First-principles data

compound	case	theory	remark	core-level O 1s binding-energy shift (relative to its element's mean in the defect-free film) [eV]
amorphous InGaZnO4 quenched at 270 K/ps	O atom (neighbours Ga at 1.84 Å (which has 4 O), Zn at 1.94 Å (4 O), Zn at 1.97 Å (4 O), In at 2.52 Å (6 O)), pristine structure from quench run 5	HSE06 ΔSCF on r²SCAN geometries	not checked against measurements; a learned potential made the glass	0.46